- Mg5Pd (No. 65): r2SCAN states at the Fermi level 0.28 per eV per atom
- Sc4NiRh2Ag (No. 166): r2SCAN states at the Fermi level 0.58 per eV per atom
- PdGeTe4 (No. 10): r2SCAN+rVV10 states at the Fermi level 0.42 per eV per atom
- GdCuAl (P-62m): r2SCAN states at the Fermi level 0.51 per eV per atom
- Yb6Cu16Al7 (Fm-3m): r2SCAN states at the Fermi level 1.00 per eV per atom
- ScFeCo4 (No. 216): r2SCAN states at the Fermi level 0.93 per eV per atom
- Sr2MgAg3Ga4 (No. 115): r2SCAN states at the Fermi level 0.51 per eV per atom
- Sr2Cu2Al (No. 15): r2SCAN states at the Fermi level 0.59 per eV per atom
- LaIr2SnSb (P4/nmm): r2SCAN states at the Fermi level 0.38 per eV per atom
- LaHfNi2 (P4/mmm): r2SCAN states at the Fermi level 0.83 per eV per atom
- YPd3Au4 (No. 139): r2SCAN states at the Fermi level 0.50 per eV per atom
- ErOs2Si2 (I4/mmm): r2SCAN states at the Fermi level 0.52 per eV per atom
- calcium iridate (No. 62): r2SCAN states at the Fermi level 0.32 per eV per atom
- MgNiAu2O6 (No. 15): r2SCAN+U states at the Fermi level 0.33 per eV per atom
- Hf4Ti2Al3N3 (No. 15): r2SCAN states at the Fermi level 0.37 per eV per atom
- diarsenic triselenide (No. 163): r2SCAN+rVV10 states at the Fermi level 0.025 per eV per atom
- L21 Ni2CuSb: r2SCAN states at the Fermi level 0.47 per eV per atom
- TiNbGa2 (Amm2): r2SCAN states at the Fermi level 0.57 per eV per atom
- α-manganese monoarsenide: r2SCAN states at the Fermi level 0.40 per eV per atom
- La3Y2Bi3 (No. 193): r2SCAN+rVV10 states at the Fermi level 0.71 per eV per atom
- barium monogermanide (No. 63): r2SCAN states at the Fermi level 0.23 per eV per atom
- YNi4Ge2 (No. 136): r2SCAN states at the Fermi level 0.82 per eV per atom
- TaMoIr2 (No. 123): r2SCAN states at the Fermi level 0.72 per eV per atom
- Ti5MoSn2 (No. 139): r2SCAN states at the Fermi level 0.79 per eV per atom
- LaCo3SiB (No. 191): r2SCAN states at the Fermi level 0.33 per eV per atom
- Mn7Ru6 (No. 5): r2SCAN states at the Fermi level 0.62 per eV per atom
- HfPd6In5 (No. 65): r2SCAN states at the Fermi level 0.32 per eV per atom
- Ba4P (Fdd2): r2SCAN+rVV10 states at the Fermi level 0.25 per eV per atom
- LaZnSi2 (No. 141): r2SCAN states at the Fermi level 0.32 per eV per atom
- Sr3TaP4 (No. 62): r2SCAN+rVV10 states at the Fermi level 0.088 per eV per atom
- BaCu3Sb2 (C2/m): r2SCAN states at the Fermi level 0.27 per eV per atom
- RuRhAl2 (No. 123): r2SCAN states at the Fermi level 0.29 per eV per atom